Calculations on trigonal aluminum gallium nitride (Al2GaN3) in P3m1 with DFT-r2SCAN yield a static relative permittivity of 8.7.

Calculations on tetragonal In-Bi compound InBi in P4/nmm with DFT (LDA) (remark: doubtful) yield a N(E) within ~0.2 eV of EF of 0.267 states/eV per atom.

With DFT-PBE, we obtain for GeSc2Te4 in Cccm a formation enthalpy of -0.80 eV atom⁻¹.

Calculations on W6GaAl in Pm-3 (-1.2% uniaxial strain along [110]) with DFT-PBEsol yield a volume of 15.1 A^3/atom.